crystal, symmetry, method, calculated density [g/cm³], decomposition energy ΔEd (compound minus competing phases) [meV per atom], E_coh per atom [eV/atom], electronic DOS g(EF) [per eV per atom]
cubic Ti8CN6, #225, r²SCAN, 5.22, 2, 6.68, 0.45